{"formula": "Li₂AgAl", "sg": "No. 225", "xc": "DFT (PBEsol)", "E_f [eV per atom]": -0.1}
{"formula": "Hg₂Sn₂STe₃", "sg": "No. 47", "xc": "DFT (PBEsol)", "E_f [eV per atom]": -0.2}
{"formula": "HfZrS₄", "sg": "No. 65", "xc": "DFT (LDA)", "remark": "doubtful: it includes the strain energy of another functional's geometry", "E_f [eV per atom]": -1.6}
{"formula": "ScBP₂", "sg": "No. 38", "xc": "DFT (PBEsol)", "E_f [eV per atom]": -0.4}
{"formula": "NbTiSi₂", "sg": "No. 65", "xc": "LAK", "remark": "doubtful: it includes the strain energy of another functional's geometry", "E_f [eV per atom]": -0.4}
{"formula": "NbV₄Si₃", "sg": "No. 140", "xc": "PET-OMAD-S (machine-learned potential)", "E_f [eV per atom]": -0.6}
{"formula": "NiCo₂Si₆", "sg": "No. 71", "xc": "PET-OMat-S (machine-learned potential)", "E_f [eV per atom]": -0.4}
{"formula": "Al₄PN₃", "sg": "No. 215", "xc": "DFT (PBE)", "E_f [eV per atom]": -0.9}
{"formula": "Mg₄HfSiO₈", "sg": "No. 12", "xc": "DFT (PBE)", "E_f [eV per atom]": -2.8}
{"formula": "PbGeCSi", "sg": "No. 6", "xc": "DFT (PBEsol)", "E_f [eV per atom]": 0.6}
{"formula": "Ce₃HfO₈", "sg": "No. 123", "xc": "DFT (PBEsol)", "E_f [eV per atom]": -3.5}
{"formula": "WSiC₂", "sg": "No. 156", "xc": "DFT (PBEsol)", "E_f [eV per atom]": 0.2}
{"formula": "4H-GeC", "case": "initial structure: P63mc", "xc": "DFT (r2SCAN)", "E_f [eV per atom]": 0.3}
{"formula": "Hf₂TiIrSi₄", "sg": "No. 6", "xc": "rSCAN", "remark": "doubtful: it includes the strain energy of another functional's geometry", "E_f [eV per atom]": -0.6}
{"formula": "Na2TeO4", "sg": "Fddd", "xc": "DFT (r2SCAN)", "remark": "doubtful: it includes the strain energy of another functional's geometry", "E_f [eV per atom]": -1.5, "observed": "Na2TeO4 (phase not stated): formation enthalpy -313 kcal/mol, or -1.94 eV/atom (298 K)"}
{"formula": "SrMg₂", "sg": "No. 63", "xc": "DFT (r2SCAN)", "remark": "doubtful: it includes the strain energy of another functional's geometry", "E_f [eV per atom]": 0.0, "observed": "SrMg2 (Laves phase, P63/mmc): formation enthalpy -21.3 kJ/mol, or -0.0737 eV/atom"}